Computed values

hydroxylated m-HfO2(001), 7.6 bridging OH groups per nm², ordered monolayer of the silanetriol C12H28O3Si (O-H* + R-Si(OH)3 → O-Si(OH)2R* + H2O, R = dodecyl), molecules packed at 3.79 per nm², 1 to a cell / rev-vdW-DF2 (remark: the silanes aren't cross-linked) / count of tail torsion angles in the gauche state: 0 per cell / average number of bonds formed with the substrate: 3 per molecule / mean Si_ads–O_surf bond length: 1.80 Å / O_ads–Hf_surf bond distance: 2.26 Å
substitutional Ti (Si site) at the (111) twin boundary of NiSi in the MnP structure, solute coverage of 0.88 nm⁻² / LAK + Landauer transport (remark: the same calculation in r2SCAN missed its lab check on pure metals' clean boundaries; may not be converged) / segregation-induced change in GB specific resistance: 0.1 fΩ m² / RA: 1.72 fΩ m² / average electron reflection coefficient: 51.1 % / Landauer conductance per unit area: 0.2967 ×10¹⁵ S/m²
Ca-doped, O-deficient Pca2_1 Hf0.5Zr0.5O2 with Ca on 3.12% of cation sites and O vacancies on 1.56% (charge-compensating) plus 1.56% (uncompensated) of the O sites, cell and ions relaxed to zero stress, single Zr16Hf15CaO62 SQS cell / r²SCAN+rVV10 / average Born effective charge of Ca: 2.53 e / average Born effective charge of Hf: 5.26 e / average Born effective charge of Zr: 5.17 e / average Born effective charge of O: -2.65 e
alpha-quartz SiO2 (space group P3221), C on Si's site next to Zr on Si's site, charge +1, spin 1/2, about C1 symmetry, nucleus: Si with 4 O at 1.60 to 1.68 Å, 1.68 Å from the atom with the most spin / PBEsol on HSE06 geometries / Voronoi spin population of the atom: -0.009 electrons
reaction Ta(CH3)3Cl2* → Ta(CH2)(CH3)2Cl2* + H* on Al-terminated Al3Ta(110) precovered with 5.0 C2H5 per nm², slab cell with a surface area of 1.4 nm² / optB88-vdW//rev-vdW-DF2 (remark: the same calculation in rev-vdW-DF2 missed its lab check on clean surfaces' barriers; the layer rearranges into a higher form than its reference, and a lower one may exist; a lower path may have been missed) / activation barrier relative to the adsorbed reactant: 2.13 eV / energy of the activated complex relative to the reactant in the gas phase: 1.52 eV
reaction Al(C2H5)2(EtCp)* → Al(C2H5)2* + (EtCp)* on Al/Ru-terminated RuAl(110) / harmonic transition-state theory on RPBE//rev-vdW-DF2 / common logarithm of the rate constant of the back reaction in s⁻¹ per site, at 300 °C and unit coverages: 5.3 / log10 of the fraction of gas-phase collisions with the surface that lead to reaction at 300 °C: -3.0
C-type yttrium(III) oxide, Sc at the Y position (Sc_Y), Y site in a shell of 6 O, mean radius 2.28 Å, charge states 0 and -1 with net moments of 0 μB and 1 μB respectively / DD-r²SCAN + one-dimensional multiphonon theory with HSE06 coupling (remark: from an extrapolated curve; such values missed their lab check badly, and real capture can be far faster) / σn (direct multiphonon, 300 K, q = 0): 3.9e-15 cm²
monoclinic zirconium oxide (space group P21/c, monoclinic), Au at the Zr position (Au_Zr), charge 0, spin 1/2, about C1 symmetry, nucleus: O with 2 Zr at 2.08 to 2.12 Å and 1 O at 2.38 Å, with the most spin / hybrid DFT (HSE06) (remark: this charge is never the stable one) / isotropic hyperfine interaction with the oxygen-17 nucleus: -44.6 MHz / anisotropic ¹⁷O hyperfine coupling constant b (A∥ = a + 2b): -120 MHz / quadrupolar coupling constant χ of oxygen-17: -13.4 MHz / asymmetry parameter η: 0.26 / Voronoi spin population of the atom: 0.794 electrons / s-orbital spin population in the atom's PAW sphere: 0.011 electrons
gaseous SeH(NEt2), name: (diethylamido)hydridoselenium / ωB97M-V without VV10//ωB97X-D3(BJ) (remark: not checked against measurements) / static electronic polarizability (αxx + αyy + αzz)/3: 13.3 Å3
In-Zn-O in the amorphous phase (In:Zn at. ratio 1:2), O atom (bonded to 1 In and 3 Zn; 3.30 Å from the defect) at interstitial H (charge -1; as H on metal; nearest metals Zn at 1.6 Å, In at 1.9 Å, Zn at 2.1 Å, Zn at 2.6 Å and Zn at 3.2 Å) / DFT (r2SCAN) (remark: such values missed their lab check; a learned potential made the glass; usually not the lowest form at this charge) / ¹⁷O quadrupolar coupling constant C_Q: -2.52 MHz / electric field gradient asymmetry parameter: 0.28
gaseous SeCl(NiPr2), name: chloro(diisopropylamido)selenium / r²SCAN-D4//ωB97X-D3(BJ) (remark: not checked against measurements) / IP_vert: 8.15 eV / adiabatic electron affinity (anion is a weakly bound complex of fragments): 1.84 eV / vertical detachment energy of the anion (weakly bound fragments): 3.71 eV
nickel (space group Fm-3m, cubic), freestanding (111) thin film (t = 3 nm), thickness of 15 atomic planes / r²SCAN on rescaled PBEsol geometries / DOS at EF: 1.12 states/(eV atom)
clean (100) face of silicon with p(2×2)-ordered buckled dimers, band of the symmetric Hf-C stretch of CH bonded to two C and Hf (one mode per cell) at the reacting site after the step HfCp(NMe2)3 → Hf(C5H5)(NMe2)2* + NMe2*, 1.2 nm² per periodic cell / rev-vdW-DF2 (remark: the product may have lower forms) / d_avg of the bonds involved in the stretching mode: 2.458 Å
am-Al2O3 with a surface OH concentration of 7.2 per nm², C atom (in C16H41HfN4; bonded to 3 H and C; one of 8 alike) of reacted Hf(NEt2)4 (turned into C16H41HfN4 (with H from the slab, on O)), surface coverage 0.45 nm⁻² / HSE06 ΔSCF on r²SCAN+rVV10 geometries (remark: its lab check passed, but had no case like this; one small patch, and a learned potential made the glass; the surface is metastable, as it has a lower form; other products may be lower) / C 1s binding energy (referenced to the vacuum level of the adsorbate-free surface, calibrated to one measured line): 289.87 eV
elementary step H2O* → OH* + H* on PF3-covered Ru(0001) with 2.9 preadsorbed PF3 per nm², slab cell with a surface area of 1.02 nm² / optB88-vdW//rev-vdW-DF2 (remark: not checked against measurements) / reaction energy at infinite separation of the adsorbed species: -0.32 eV
(0001) face of beta-Si3N4 carrying 6.0 NH2 and 6.0 NH groups per square nanometer, etch step (*N)2(*NH)Si(OH) + HCl(g) → (*N)2SiCl(OH)···*NH2 (HCl adding across the Si-N back bond (to *NH)), A_cell = 1.50 nm² / r²SCAN+rVV10 (remark: a proton is already shared or passed in the adsorbed state) / ΔE_ZPE of adsorption into the pre-reaction state: 0.15 eV
the reaction MoCp(CO)2(NO)* + O* → Mo(cyclo[CCHCHCHCH])(CO)2(NO)* + OH* on Mo(110) precovered with 4.6 O per nm², 1.75 nm² cell / optB88-vdW//rev-vdW-DF2 (remark: the same calculation in rev-vdW-DF2 missed its lab check on clean surfaces' barriers; the barrier may be too high, as the path starts above the reactants' lowest state) / activation energy Ea (reference: reactants adsorbed separately): 2.95 eV
reaction Rh(CH2CHCHCH2)(Cp)* → Rh(cyclo[CCHCHCHCH])(CH2CHCHCH2)* + H* on Rh(111) precovered with 10.2 O per nm², slab cell with a surface area of 1.57 nm² / rev-vdW-DF2 (remark: this method missed its lab check on clean surfaces' barriers; only an estimate, as no saddle converged) / energy of the activated complex relative to the reactant in the gas phase: -0.83 eV / ETS(covered) − ETS(clean), both relative to the gas phase: 1.47 eV
tetragonal P42/nmc Hf0.5Zr0.5O2 with Ti substituting 12.5% of the cations, -2% biaxial strain relative to the polar phase's (111) plane, lowest-energy orientation for this phase, one Hf14Zr14Ti4O64 SQS cell / r²SCAN+rVV10 (remark: this method missed its lab check; the tetragonal cell is distorted, and is tetragonal only on average; linear only in small fields) / mean static relative permittivity at constant strain: 43.2 / clamped out-of-plane static dielectric constant, with the fourfold axis tilted about 55° from the normal: 52.9 / smallest principal value of εr^S (static): 19.3 / intermediate principal static dielectric constant (strain-clamped): 41.2 / largest eigenvalue of the static dielectric tensor at fixed strain: 69.0
4H-carborundum, F–Cl defect pair (F_i–Cl_C), 4H polytype, charge +1, spin 1/2, on the hexagonal site of C, about C1 symmetry, nucleus: F with 1 Si at 1.75 Å, part of the defect, 2.81 Å from the atom with the most spin / r²SCAN on HSE06 geometries / Voronoi spin population of the atom: 0.005 electrons
a-InGaZnO (In:Ga:Zn = 10:1:1), In atom (bonded to 6 O; 3.90 Å from the defect) at an O vacancy (charge 0; the missing O was bonded to 2 In and 1 Ga; nearest metals Ga at 1.5 Å, In at 1.6 Å, In at 2.3 Å, In at 3.2 Å and In at 3.5 Å) / DFT (r2SCAN) (remark: not checked against measurements; a learned potential made the glass; with the core hole its sign may differ) / ΔEB(In 1s, initial state) with respect to the pristine-film In average: 0.30 eV / initial-state contribution to the In 1s binding energy shift, referenced to the same atom with no defect present: 0.14 eV
In-Zn-O in the amorphous phase (In:Zn at. ratio 1:1), In atom (with a share of the trapped electrons; neighbours O at 2.17, 2.18, 2.28, 2.31 and 2.44 Å; nearest metal In at 2.78 Å; 4.45 Å from the defect) at interstitial H (charge -1; as a hydroxyl; nearest metals In at 2.5 Å, In at 2.5 Å, In at 2.7 Å, Zn at 2.8 Å and In at 2.9 Å) / DFT (r2SCAN) (remark: a learned potential made the glass; it may ionize in a larger cell; metals trap two of the electrons, and in HSE06 such forms are almost never as stable as charge +1) / defect-induced increase in the s-electron population of the atom's sphere: 0.12
HfS2 (P-3m1) with V on 2.08% of the Hf sites (3.1×10²⁰ cm⁻³), bulk layered crystal, periodic array of neutral dopants, at the undoped r2SCAN+rVV10 lattice, no spin-orbit coupling / r²SCAN on r²SCAN+rVV10 geometries (remark: not checked against measurements) / dopant-induced shift of the lowest split conduction-band-edge level in the minority spin channel: -0.214 eV / spectral weight of the lowest component of the split conduction band minimum in the minority-spin channel: 15 % / change in energy with doping of the next-to-lowest level split from the bottom of the conduction band, for minority spin: 0.024 eV / CBM spectral weight in the second lowest of its split levels (minority spin): 80 %
zircon-type hafnium(IV) silicate, Y–Si defect pair (Y_Hf–Si_Hf), charge -2, spin 1/2, about C1 symmetry, nucleus: Si with 3 O at 1.70 to 1.75 Å, part of the defect and with the most spin / DD-PBE0 on HSE06 geometries / Voronoi spin population of the atom: 0.629 electrons